DFT results

PET-OMat-S (machine-learned potential) gives MgScIrNi (space group F-43m) a lowest optical-branch frequency at the BZ center (negative for an imaginary mode) of 136.8 cm^-1.
DFT (r2SCAN) predicts that SrGeAs2O8 (space group C2/m) (on the lattice of SrGeP2O8) has a lowest optical-branch frequency at the BZ center (negative for an imaginary mode) of 50.43 cm^-1, a mean clamped-ion dielectric constant of 3.158 and a direction-averaged n(0) of 1.777.
DFT-PBEsol gives Fr4AgBr3 (space group Cmmm) a lowest optical-branch frequency at the BZ center (negative for an imaginary mode) of 17.48 cm^-1, a mean clamped-ion dielectric constant of 3.297 and a direction-averaged n(0) of 1.816.
DFT (r2SCAN) gives MgCdZnS<sub>3</sub> (space group P1) a lowest optical-branch frequency at the BZ center (negative for an imaginary mode) of 54.77 cm^-1, a mean clamped-ion dielectric constant of 4.815 and a direction-averaged n(0) of 2.194.
hybrid DFT (HSE06) gives TaCoGe (space group P4/nmm) (uniaxial [001] strain of +1.5%) a lowest optical-branch frequency at the BZ center (negative for an imaginary mode) of 90.24 cm^-1.
SevenNet-l3i5 (machine-learned potential) gives MgAg<sub>2</sub>TiS<sub>4</sub> (space group I-42m) a lowest optical-branch frequency at the BZ center (negative for an imaginary mode) of 51.39 cm^-1.
DFT-PBEsol predicts that AgInGe2O6 (space group R3) has a lowest optical-branch frequency at the BZ center (negative for an imaginary mode) of 100.0 cm^-1.
DFT (r2SCAN) gives ThTeF<sub>2</sub> (space group Pmmn) (uniaxial [001] strain of -1.6%) a lowest optical-branch frequency at the BZ center (negative for an imaginary mode) of 65.52 cm^-1.
optB88-vdW predicts that CrB-type YGe (space group Cmcm) (uniaxial strain ∥ [100]: -3.6%, transverse dimensions constant) has a lowest optical-branch frequency at the BZ center (negative for an imaginary mode) of 94.72 cm^-1.
AM05 predicts that BaAuIn3 (space group I4mm) has a lowest optical-branch frequency at the BZ center (negative for an imaginary mode) of 44.82 cm^-1.
DFT (r2SCAN) predicts that K<sub>2</sub>CdSiS<sub>4</sub> (space group C2) has a lowest optical-branch frequency at the BZ center (negative for an imaginary mode) of 63.48 cm^-1, a mean clamped-ion dielectric constant of 4.002 and a direction-averaged n(0) of 2.000.
DFT-PBEsol gives TaTiN<sub>2</sub> (space group P321) a lowest optical-branch frequency at the BZ center (negative for an imaginary mode) of 149.5 cm^-1, a ρ<sub>ph</sub>(300 K) in the ab plane of 39.27 uOhm cm, a ρ<sub>c</sub> (phonon-limited, 300 K) of 38.05 uOhm cm, an electron-phonon coupling parameter of 0.363 and an electron mean free path λ (300 K) of 6.222 nm.
DFT-PBEsol predicts that HfZr<sub>2</sub> (space group P6/mmm) (ε<sub>biax</sub> = -1.5% in the (0001) plane, all other strains zero) has a lowest optical-branch frequency at the BZ center (negative for an imaginary mode) of 83.50 cm^-1.
DFT (r2SCAN) predicts that cinnabar CdTe has a lowest optical-branch frequency at the BZ center (negative for an imaginary mode) of 17.15 cm^-1.
MACE-MPA-0 (machine-learned potential) predicts that Y<sub>3</sub>AuZn<sub>2</sub> (space group P4/mmm) has a lowest optical-branch frequency at the BZ center (negative for an imaginary mode) of 55.58 cm^-1.
DFT (r2SCAN) predicts that Cs<sub>2</sub>CdGeS<sub>4</sub> (space group I-4) has a lowest optical-branch frequency at the BZ center (negative for an imaginary mode) of 40.33 cm^-1, a mean clamped-ion dielectric constant of 4.353, a direction-averaged n(0) of 2.086 and an extraordinary minus ordinary refractive index of -0.098.
DFT-PBEsol predicts that Au<sub>2</sub>GaAlSe<sub>4</sub> (space group I-42m) has a lowest optical-branch frequency at the BZ center (negative for an imaginary mode) of -29.12 cm^-1.
DFT (r2SCAN) gives Ca<sub>2</sub>Cu<sub>2</sub>AsSb (space group P-6m2) ((10-10) in-plane biaxial strain of +2.4%) (remark: doubtful) a lowest optical-branch frequency at the BZ center (negative for an imaginary mode) of 64.84 cm^-1.
MACE-MPA-0 (machine-learned potential) gives RbInO2 (space group R-3m) a lowest optical-branch frequency at the BZ center (negative for an imaginary mode) of 73.25 cm^-1.
DFT-PBEsol predicts that Ti<sub>2</sub>CuAl<sub>3</sub> (space group R-3m) ((11-20) in-plane biaxial strain of +1.5%) has a lowest optical-branch frequency at the BZ center (negative for an imaginary mode) of 109.8 cm^-1.
DFT-PBEsol predicts that ScAlRh2 (space group Fm-3m) (on the lattice of ScZrRh2) has a lowest optical-branch frequency at the BZ center (negative for an imaginary mode) of 135.2 cm^-1.
HISS gives W<sub>3</sub>Hg (space group Pm-3n) a lowest optical-branch frequency at the BZ center (negative for an imaginary mode) of 65.96 cm^-1.
PET-OMat-S (machine-learned potential) predicts that Ti<sub>2</sub>VSi<sub>6</sub> (space group C222) has a lowest optical-branch frequency at the BZ center (negative for an imaginary mode) of 134.3 cm^-1.
DFT-PBEsol gives Al<sub>3</sub>P<sub>2</sub>As (space group I-4m2) (ε<sub>biax</sub> = +1.5% in the (001) plane, all other strains zero) a lowest optical-branch frequency at the BZ center (negative for an imaginary mode) of 105.6 cm^-1.
SevenNet-0 (machine-learned potential) predicts that BaMgGaSn2 (space group I-4m2) has a lowest optical-branch frequency at the BZ center (negative for an imaginary mode) of 16.12 cm^-1.
vdW-DF-cx gives Ca<sub>2</sub>Pb<sub>3</sub>Bi<sub>2</sub>O<sub>2</sub> (space group P-4m2) a lowest optical-branch frequency at the BZ center (negative for an imaginary mode) of 34.02 cm^-1.
PET-OMat-S (machine-learned potential) gives Sc<sub>3</sub>GaO (space group Pm-3m) a lowest optical-branch frequency at the BZ center (negative for an imaginary mode) of 134.1 cm^-1.
vdW-DF-C09 predicts that BI<sub>3</sub> (space group P6<sub>3</sub>/m) (P = 2 GPa) has a lowest optical-branch frequency at the BZ center (negative for an imaginary mode) of 43.52 cm^-1.
SevenNet-l3i5 (machine-learned potential) predicts that NaLiS<sub>2</sub> (space group P-6m2) has a lowest optical-branch frequency at the BZ center (negative for an imaginary mode) of 46.06 cm^-1.
optPBE-vdW gives HfTi<sub>2</sub>S<sub>6</sub> (space group P-31m) a lowest optical-branch frequency at the BZ center (negative for an imaginary mode) of 58.34 cm^-1.
SevenNet-0 (machine-learned potential) predicts that Ba<sub>4</sub>As<sub>2</sub>HBr (space group R-3m) ((0001) in-plane biaxial strain of -1.5%) (remark: doubtful: it relaxed to a cell whose proportions differ from the given one's by over 8%) has a lowest optical-branch frequency at the BZ center (negative for an imaginary mode) of 33.20 cm^-1.
DFT-PBEsol gives Bi<sub>2</sub>CrInO<sub>6</sub> (space group R3) a lowest optical-branch frequency at the BZ center (negative for an imaginary mode) of 84.76 cm^-1.